First-principles data

1. heavily In-doped Si₃Ge (P-4m2) with 3.12% substitution on the Ge sublattice (3.8×10²⁰ cm⁻³), ordered alloy, periodic array of neutral dopants, at the undoped r2SCAN lattice, no spin-orbit coupling: r²SCAN (remark: not checked against measurements) shift of the valence band maximum on doping, referenced to the host atomic cores 0.125 eV, Bloch character retained by the valence band edge 84 %, In-projected weight of the valence-band edge 6.2 %, ΔEC on doping (host-core aligned) 0.025 eV, band-unfolding weight of the CBM state 98 %, In contribution to the conduction band minimum 1.1 %
2. GaN, interstitial Au atom, charge 0, spin 1/2, about C1 symmetry, nucleus: N with 3 Ga at 1.92 to 1.95 Å and 1 Au at 2.04 Å, 2.7 Å from the atom with the most spin: HSE ¹⁴N A-tensor eigenvalue of smallest magnitude 26.4 MHz, ¹⁴N A-tensor eigenvalue of intermediate magnitude 26.5 MHz, A(¹⁴N) principal value (largest in magnitude) 44.6 MHz, core spin-polarisation contribution to the ¹⁴N Fermi contact term -5.75 MHz
3. a 2-atom Al cluster on monolayer 1T-SnS2, lowest form found, unreacted with the surface: HSE06+D3(BJ)//r2SCAN+rVV10 (remark: the same calculation in r2SCAN+rVV10 missed its lab check; rests on an intact structure that is metastable against reacting with the surface) average energy per atom needed to remove all atoms of the cluster from the surface to vacuum as free atoms 2.51 eV
4. amorphous Al2O3 on amorphous InGaZnO4, O vacancy with 2 N in place of 2 O beside it (charge +2; 0.8 Å into the amorphous InGaZnO4 from the interface; nearest its centre are N at 1.4 Å, In at 1.6 Å and O at 1.8 Å) in a stack: PBEsol on HSE06 geometries (remark: atoms' shifts narrowly missed their lab check; one small model of the interface; includes a wider rearrangement of the stack) defect-induced O 1s BE shift in the initial-state approximation (one atom, 4.3 Å from the defect center) 0.11 eV
5. reaction NiCp(NO)(g) + 5 HCOOH(g) → Ni(s) + 10 CO(g) + 15/2 H2(g) + NO(g): CCSD(T) with measured sublimation enthalpies 298 K reaction enthalpy 7.34 eV
6. reaction TiI4(g) + 1/2 Si2Cl6(g) + 7/2 H2(g) → TiSi(s) + 3 HCl(g) + 4 HI(g): RPBE//rev-vdW-DF2 (remark: this method missed its lab check, putting depositions too far uphill) ΔE_elec of reaction 4.89 eV, reaction free energy ΔG(T = 200 °C, pi = 1 bar for each gas) 3.37 eV, reaction free energy ΔG(T = 300 °C, pi = 1 bar for each gas) 3.07 eV, reaction free energy ΔG(T = 400 °C, pi = 1 bar for each gas) 2.79 eV
7. bare W(110) surface, ordered monolayer of the carboxylic acid C13H26O2 (R-COOH → RCOO* + ½ H2, R = dodecyl), 4.72 molecules per nm², 1 per cell: r2SCAN+rVV10 on rev-vdW-DF2 geometries (remark: not checked against measurements; a carboxylate has bent over, and binds through its carbon too) average reaction energy per adsorbate (uncoated surface and gas as reference, negative = favourable) -3.31 eV
8. (2×1)-reconstructed Si₀.₅Ge₀.₅(100) surface with each dimer atom terminated by one chlorine atom, etch step (*Si)GeCl3 + *Ge-Cl → *Si + *Ge + GeCl4(g) (GeCl4 leaving, with a neighbour's Cl; once the site has reacted with 2 Cl2), at the Ge that starts bonded to Cl at 2.18, Cl at 2.18, Cl at 2.19, Cl at 2.78 and Si at 2.53 Å, whose 2.53 Å bond breaks, 1.22 nm² cell: r2SCAN+rVV10 (remark: includes the strain of a crowded layer; one random arrangement of the alloy; the saddle covers only a later part of the step) Ge-Cl distance at the transition state (a bond that the reaction forms) 2.59 Å, germanium–chlorine separation in the transition state for the bond that breaks 2.41 angstrom, germanium–silicon separation in the transition state for the bond that breaks 5.50 angstrom
9. reaction Ni(CH2CHCH2)(Cp)* → Ni(CH2CHCH2)* + (Cp)* on Ni/Si-terminated NiSi(111) precovered with 2.6 H per nm², 1.16 nm² cell: harmonic transition-state theory on r2SCAN+rVV10//rev-vdW-DF2 (remark: the same calculation in rev-vdW-DF2 missed its lab check on clean surfaces' barriers; the layer rearranges into a higher form than its reference, and a lower one may exist; the barrier may be too high, as the path starts above the reactants' lowest state; DFT didn't follow the whole path; may be too fast, as any rise to the separated fragments isn't counted) 200 °C forward rate constant, log10(k/s⁻¹) 7.0, 300 °C forward rate constant, log10(k/s⁻¹) 8.1, 400 °C forward rate constant, log10(k/s⁻¹) 8.9
10. polar orthorhombic Hf₀.₅Zr₀.₅O₂ (space group Pca2_1) with 3.12% of the cations replaced by Ga and 1.56% of the anions replaced by F, stress-free, one quasi-random Zr16Hf15GaO63F cell: r2SCAN+rVV10 mean Bader net atomic charge on fluorine -0.80 e
11. a-Ga-Zn-O (cation ratio Ga:Zn = 1:5), Ga atom (bonded to 4 O at 1.84 to 1.86 Å), defect-free, quenched sample 3: r2SCAN with semicore states (remark: such values missed their lab check; a learned potential made the glass) ⁷¹Ga quadrupole coupling C_Q (eQV_zz/h) 14.7 MHz
12. amorphous In-Ga-Zn oxide (In:Ga:Zn = 2:1:1), O atom (bonded to 1 In, 2 Ga and 1 Zn; 3.10 Å from the defect) at an O vacancy with one H 2.1 Å away (charge -1; as H on metal; the missing O was bonded to 2 Ga and 1 Zn; the metals nearest to the vacant site are Ga at 1.6 Å, Zn at 1.9 Å, Ga at 1.9 Å, Ga at 2.7 Å and Zn at 3.4 Å): r²SCAN (remark: such values missed their lab check; a learned potential made the glass; it may ionize in a larger cell; metals trap two of the electrons, and in HSE06 such forms are almost never as stable as charge +1) ¹⁷O quadrupole coupling constant (C_Q) -1.63 MHz, asymmetry parameter η of the electric field gradient tensor 0.41
13. Ta₂C (P3̄m1, #164), one excess Cd atom, having taken the site of one C, which it pushed off: r²SCAN partial charge on cadmium from Bader analysis -0.62 e, local magnetic moment on Cd 0 Bohr magnetons, defect relaxation volume 20.4 Å^3, nearest Cd–Ta separation 2.46 angstrom, nearest Cd–C separation 2.59 angstrom
14. α-cristobalite SiO₂(101) slab bearing 4.9 single silanols (≡Si-OH) per square nanometer of surface, band of the C-H stretch of CH bonded to two C and Ir (mixed with the antisymmetric C-H stretch of CH2 bonded to two C; 5 modes per cell) at the reacting site after the step O-H* + Ir(EtCp)(cod) → O-Ir(cod)* + EtCpH (cod = 1,5-cyclooctadiene), 1.6 nm² cell: r2SCAN+rVV10 (remark: such values missed their lab check in r2SCAN+rVV10; the product may have lower forms) harmonic band position averaged over modes with intensities as weights 3059 cm-1, anharmonic frequency (Morse estimate) 2926 cm-1, harmonic band position after H → D exchange 2263 cm-1
15. clean Si(001)-(2×1) capped with a single atomic layer of Sb, neutral Pb atom on Si's site, 2.36 nm² cell: r2SCAN+rVV10 (remark: includes a rearrangement of the surface) mean Pb–host bond length in the third atomic layer (under a dimer row) 2.57 angstrom
16. α-Al2O3 (R-3c), interstitial P, charge -1, no free-carrier scattering, 1e20 defects/cm³, averaged over directions: HSE06 (partly with r2SCAN force constants) + T-matrix and Boltzmann transport (remark: the same calculation in r2SCAN missed its lab check on dopants that give free carriers; the defect's scattering is probably a little low) lattice thermal conductivity (LTC) at T = 200 K 35.3 W/m·K, lattice thermal conductivity (LTC) at T = 400 K 18.1 W/m·K, lattice thermal conductivity (LTC) at T = 600 K 13.0 W/m·K
17. clean Ir(111) surface, band of the C-C stretch of CH bonded to two C and Ir (mixed with the bend of CH bonded to two C and Ir; the 2nd highest in wavenumber of 3 such; one mode per cell) at the reacting site after the step RuCp2 → Ru(C5H5)* + C5H5*, 1.0 nm² cell: r2SCAN+rVV10 (remark: such values missed their lab check in r2SCAN+rVV10; the product may have lower forms) harmonic vibrational wavenumber ν̃ 1275 cm-1
18. O vacancy near an interface of the HfO₂/SiO₂/Si(001) stack, 0.8 Å into the amorphous SiO2 from interface 3, the second interface of SiO2 with HfO2, at a site bonded to 2 Hf + 1 Si, Fermi level at the VBM of Si, against O2 molecules: HSE (remark: one site in one model; not checked against measurements) defect formation energy in charge state +1 5.98 eV
19. gas-phase proton-transfer reaction WO(NH₂)₃F + NH₃ → WO(NH₂)₄ + HF: ωB97X-D3(BJ) reacting W-F bond length in reactant 1 1.97 angstrom, BO_Mayer(W–F) of the reacting bond in reactant 1 0.73, q(W) (Hirshfeld, reactant 1) 0.78 e, second reactant's reacting H–N bond length 1.01 angstrom, Mayer bond order of the reacting H-N bond in the second reactant 1.00
20. wurtzite AlN with 4.17% Ga and 4.17% Gd on the cation sublattice, stress-free, one quasi-random Al44Ga2Gd2N48 cell, single domain: LDA (remark: not checked against measurements) piezoelectric constant e33 1.64 C m⁻², piezoelectric constant e31 -0.65 C m⁻², piezoelectric constant e15 -0.39 C m⁻², e31,f -1.20 C m⁻²
21. hexafluorobutadiene adsorbed on fluorinated rutile TiO2(110), with 5.2 terminal F and 5.2 bridging F per nm², coverage 0.87 per nm², intact: r2SCAN+rVV10 (remark: the gap nearly closes, so it's sensitive to the cell and method; the surface is metastable, as it has a lower form) slab deformation energy 0.08 eV, E_def(adsorbate) 0.12 eV, adsorbate-surface interaction energy relative to the deformed fragments -0.75 eV, ΔEc,nl on adsorption (nonlocal dispersion term) -0.34 eV
22. layered hexagonal AlN (flatness imposed) with an P content of 4.17% on the anion sublattice, stress-free, Al48P2N46 cell: GGA-PBEsol (remark: the same calculation in HSE06 missed its lab check) theoretical Eg (counting any defect levels) 2.8 eV
23. a-Ga-Zn-O (cation ratio Ga:Zn = 5:1), O atom (bonded to 3 Ga at 1.82 to 2.01 Å), defect-free, quenched sample 7: r2SCAN with semicore states (remark: such values missed their lab check; a learned potential made the glass) ¹⁷O quadrupole coupling constant (C_Q) 5.12 MHz
24. Mo₂C (Pbcn, #60), Fe incorporated on the Mo sublattice, rich limits set by the pure elements or spontaneous vacancies, ignoring other compounds: r²SCAN (remark: not checked against measurements) heat of solution of bulk iron at the Mo-rich limit 0.90 eV, heat of solution of bulk iron at the C-rich limit 0.65 eV
25. a-In-Zn-O (cation ratio In:Zn = 1:3), Zn atom (bonded to 4 O; 3.52 Å from the defect) (the lower in coupling of 2 such) at interstitial H (charge -1; as a hydroxyl; nearest metals Zn at 2.2 Å, Zn at 2.4 Å, Zn at 2.5 Å, Zn at 2.5 Å and Zn at 2.6 Å): HSE06 on r2SCAN geometries (remark: such values missed their lab check; a learned potential made the glass; it may ionize in a larger cell; metals trap two of the electrons, and in HSE06 such forms are almost never as stable as charge +1) C_Q (e²qQ/h) of ⁶⁷Zn -27.1 MHz
26. CuAl2 (I4/mcm), randomly placed Ga atoms on Al sites, 24.8 per 100 lattice sites, or 37% of the Al sites: GGA-PBEsol crystal density 5.67 g/cc, relative volume difference from the pristine crystal with the same number of sites (uncertain by 0.5 percentage points or more) 0.7 %
27. AlN, Hf incorporated on the Al sublattice adjacent to the N vacancy, charge 0, spin 1, about Cs symmetry, nucleus: Hf with 4 N at 2.07 to 2.90 Å, part of the defect and with the most spin: r2SCAN on HSE06 geometries (remark: hardly checked against measurements for such a metal; the orbital term is left out, and may be large; the isotropic part lacks core polarization) A_iso(¹⁷⁷Hf) 39.4 MHz, dipolar ¹⁷⁷Hf hyperfine coupling constant T (A∥ = a_iso + 2T) 7.25 MHz
28. rhombohedral perovskite LaAlO₃, Hf incorporated on the Al sublattice adjacent to the Al vacancy, charge -2: r²SCAN (remark: such values missed their lab check, which had only other elements) La 3d initial-state CLS (binding-energy scale, perfect-crystal reference) of one atom at a distance of 2.6 Å from the defect centre -0.23 eV, initial-state Al 2p BE shift vs. the perfect crystal (avg. of 3 atoms, 4.3 Å from defect center) -0.46 eV, initial-state ΔEB(La 3d) w.r.t. perfect crystal (avg. of 2 atoms at r = 4.5 Å from defect center, lower-valued of 2 site types at this r) -0.32 eV, initial-state ΔEB(La 3d) w.r.t. perfect crystal (one atom at r = 4.5 Å from defect center, higher-valued of 2 site types at this r) -0.25 eV
29. bare GaAs(110), etch step *GaBr + Br2(g) → *GaBr-Br + Br (on 1 As), where Br is shared with Ga (Br2 splitting its Br-Br bond; once the site has reacted with 1 Br2), 1.35 nm² cell: r2SCAN+rVV10 (remark: charges from the smooth valence density) combined Bader charge of the atoms originally in the gas phase, with the products still adsorbed -0.86 e
30. ferroelectric LiTaO3 (R3c), interstitial Fe, with the pure elements as reservoirs: rev-vdW-DF2 with HSE06 band edges (remark: a lower state may be missing; the guest may have taken a host atom's site; not checked against measurements) defect formation energy with EF halfway between the VBM and CBM -0.05 eV, most stable charge state with the Fermi level at midgap 3 e
31. amorphous In-Ga-Zn oxide (In:Ga:Zn = 1:3:6), Zn atom (bonded to 4 O; to 5 O without the defect; 2.47 Å from the defect) at an O vacancy holding one H (charge +1; as H on metal; the missing O was bonded to 3 In and 1 Zn; nearest metals In at 2.2 Å, In at 2.5 Å, Zn at 2.5 Å, In at 2.5 Å and In at 3.0 Å): r²SCAN (remark: such values missed their lab check; a learned potential made the glass) C_Q (e²qQ/h) of ⁶⁷Zn 21.1 MHz, asymmetry parameter η of the electric field gradient tensor 0.69
32. MoCl₅ adsorbed on the Mo(110) surface precovered with 5.3 × 10^14 CO/cm², 1.12 nm² cell: RPBE//rev-vdW-DF2 (remark: the same calculation in rev-vdW-DF2 missed its lab check on clean surfaces; an adsorbed state may be short-lived; it may split as it lands) E_ads (negative if bound) -3.55 eV, E_ads − E_ads(clean surface), positive if weaker 0.54 eV